Simulation summary

Formula & System & Functional & Remark & Result \\
\hline
antipolar orthorhombic (Pbca) ZrO2 with Y on 12.5% of the cation sites and compensating vacancies on 3.12% of the O sites, with the dopants filling adjacent cation planes in turn, normal to the polar phase's a axis & variable-cell relaxation to zero stress, Zr$_{28}$Y$_4$O$_{62}$ supercell & r²SCAN+rVV10 & not checked against measurements; the polar phase is strongly distorted & energy relative to the polar Pca21 phase -4.4 meV per formula unit \\
gaseous CuCp(SMe2) & name: (cyclopentadienyl)(dimethyl sulfide)copper & ωB97X-D3(BJ) & - & shortest Cu-C distance (center to ligand) 2.167 Å; longest Cu-C distance (center to ligand) 2.309 Å; Cu-S distance 2.166 Å; Cp-Cu-S angle 162 degrees \\
bond-breaking step that turns adsorbed SiI$_2$ into adsorbed SiI plus iodine adatom on Ni/Si-terminated NiSi(111) & - & r²SCAN+rVV10//rev-vdW-DF2 & not checked against measurements; the surface itself rearranges; a bond is so stretched that an adsorbate may be little more than its pieces & reaction energy (each species adsorbed separately) -0.85 eV \\
low quartz (silicon dioxide) & P$_{\mathrm{Si}}$-P$_{\mathrm{Si}}$ complex, charge +1, spin 1/2, about C1 symmetry, nucleus: O with 2 P at 1.50 to 1.93 Å, 1.93 Å from the atom with the most spin & HSE06 hybrid DFT & this charge is never the stable one & net p spin on the atom (in its PAW sphere) 0.117 electrons \\